Task: estimate the GGA-PBEsol result for a Vac_Zn (q = 0) center in Al3 Cr1 O8 Zn2 in No. 166 (28 atoms/cell).
Answer: calculated widest gap in the density of states around E_F 0.740 eV and calculated gap between the highest occupied and lowest unoccupied levels 0.000 eV

Q: What does GGA-PBEsol give for a F_B center in hexagonal MgB2 (substitution level 1/48)?
A: The electronic DOS in a window of about ±0.4 eV centered on the Fermi energy is 0.186 states/eV per atom.

Q: What does HSE give for Ba1 Ni1 O3 in No. 186?
A: The calculated widest gap in the density of states around E_F is 3.132 eV and the calculated gap between the highest occupied and lowest unoccupied levels is 3.132 eV.

Task: estimate the TM result for a (111)-oriented Al2 Hf6 N1 surface in No. 225 (film 20.1 angstroms in thickness) (remark: doubtful: it includes the strain energy of another functional's geometry).
Answer: E_surf 2.2 J/m2

Q: What does BEEF-vdW give for a Vac_Rh (q = 0) center (site 2 of 2) in Al2 Rh1 Ru2 Ta1 in No. 99 (48 atoms/cell)?
A: The electronic DOS in a window of about ±0.4 eV centered on the Fermi energy is 0.615 states/eV per atom.

Task: estimate the LDA result for O6 Ta2 Zn1 in No. 12.
Answer: electron band mass 0.88 m0

Q: What does GGA-PBEsol give for a neutral Pt vacancy (site 3 of 3) in Sc2Pt8As in P4/mmm (33-atom cell, from the pure elements)?
A: The E_f is 1.3 eV.

Task: estimate the HSE result for the (110) surface of Hf2C in Fd-3m (8.1 Å film).
Answer: calculated E_g 0.0 eV

Task: estimate the r²SCAN result for a (001)-oriented ordered Hf0.5Zr0.5Ga surface in No. 119 (film 10.1 angstroms in thickness).
Answer: mean NN distance 2.674 angstrom, distance between the top and bottom atomic planes of the slab 7.581 angstrom and shortest interatomic distance d_min 2.585 angstrom

Task: estimate the GGA-PBEsol result for Hf4 Pd1 in No. 139.
Answer: V/N 20 Å³ per atom

Task: estimate the MACE-MPA-0 (machine-learned potential) result for a S_C center (site 2 of 2) in C1 Mo1 Ti1 in No. 160 (substitution level 1/8).
Answer: substitutional energy 0.7 eV

Task: estimate the r²SCAN result for V3PtS7Te in R3m.
Answer: V/N 20 Å³ per atom

Q: What does GGA-PBEsol give for a neutral Ag vacancy in Rb2AgCoCl6 in Fm-3m (40-atom cell)?
A: The largest atomic spin magnetic moment is 0.256 μ_B.

Q: What does GGA-PBEsol give for Sc2BiO in P4/nmm?
A: The elastic stiffness constant C33 is 186.7 GPa, the elastic stiffness constant C44 is 22.36 GPa and the Poisson's ratio ν_H in the Hill approximation is 0.334.

Q: What does HSE give for a Bi_Sb center in Au1 Sb1 Sn1 in No. 216 (substitution level 1/8) (remark: doubtful: it includes the strain energy of another functional's geometry)?
A: The substitutional energy is -0.1 eV.

Task: estimate the GGA-PBEsol result for ZnCN2 in R-3m.
Answer: electron band mass 0.69 m0

Task: estimate the MACE-MPA-0 (machine-learned potential) result for the (010) surface of ZrRhAs in Pnma (5.9 Å film).
Answer: E_surf 1.6 J/m2

Task: estimate the r²SCAN result for Ce1 Li3 Sb2 in No. 164.
Answer: largest atomic spin magnetic moment 1.043 μ_B

Task: estimate the r²SCAN result for substitutional vanadium on the Ti site (site 1 of 2) in Sn1 Ti3 in No. 139 (substitution level 1/27) (remark: doubtful: the cells may be in different spin or electronic states, so their differences needn't come from the stated change).
Answer: substitutional energy 0.1 eV

Q: What does r²SCAN give for Ce substituting for Ca in CaAl2O4 in P21/m (1 in 4)?
A: The net spin magnetic moment per cell is 2 μ_B and the largest atomic spin magnetic moment is 1.307 μ_B.

Task: estimate the r²SCAN result for BaMnRhP2 in I-4m2.
Answer: elastic stiffness constant C33 112.4 GPa, elastic stiffness constant C44 41.25 GPa, Poisson's ratio ν_H in the Hill approximation 0.263, isotropic aggregate V_P 5.123 km/s, polycrystalline transverse sound velocity 2.905 km/s and θ_D from elastic constants 359.2 K

Task: estimate the HISS result for the (100) surface of Cs2PdI2Cl4 in I4/mmm (12.1 Å film).
Answer: calculated E_g 2.4 eV

Q: What does vdW-DF2 give for Ag1 In2 Mn1 S2 Se2 in No. 42?
A: The electronic DOS in a window of about ±0.4 eV centered on the Fermi energy is 0.298 states/eV per atom, the electron spin polarization in an energy window around E_F is -51.03 % and the largest atomic spin magnetic moment is 4.156 μ_B.

Task: estimate the DSH result for a Be_Mg center (site 1 of 2) in Mg3 Pb5 S8 in No. 38 (substitution level 1/6).
Answer: calculated widest gap in the density of states around E_F 2.081 eV and calculated gap between the highest occupied and lowest unoccupied levels 2.081 eV

Q: What does HSE give for a (100)-oriented Bi1 Ga1 Sr1 surface in No. 62 (film 12.5 angstroms in thickness)?
A: The WF is 3.9 eV.

Q: What does GGA-PBEsol give for a Sb_Ti center in Cu2 Rb2 S4 Ti1 in No. 132 (substitution level 1/4)?
A: The substitutional energy is 5.5 eV.

Task: estimate the r2SCAN-L result for B2 IrAl (remark: doubtful: the average over energy may be far from the value at the Fermi level itself, and can even change the other way).
Answer: electronic DOS in a window of about ±0.4 eV centered on the Fermi energy 0.369 states/eV per atom

Task: estimate the r²SCAN result for a (110)-oriented ordered InAs0.5Sb0.5 surface in No. 26 (film 11.6 angstroms in thickness).
Answer: E_surf 0.4 J/m2

Task: estimate the r²SCAN result for a Vac_Sr (q = 0) center (next to 4 As, 2 P and 8 Pd) in As1 P2 Pd3 Sr2 in No. 71 (32-site supercell, all Δμ = 0 relative to the elemental phases).
Answer: E_f 4.1 eV

Q: What does HSE give for a (100) surface slab of As5 Sc4 Ti1 (around 8 Å thick, {310} surface in the parent cubic setting, substitutional Mg on the outermost Sc sites)?
A: The electronic DOS in a window of about ±0.2 eV centered on the Fermi energy is 0.067 states/eV per atom.

Task: estimate the HSE12 result for a (010)-oriented Br1 F2 K3 surface in No. 71 (film 13.1 angstroms in thickness).
Answer: EA 0.8 eV

Q: What does r²SCAN give for a (11-20)-oriented Fe2 Si1 surface in No. 164 (film 5.8 angstroms in thickness) (remark: doubtful: it includes the strain energy of another functional's geometry)?
A: The E_surf is 2.0 J/m2.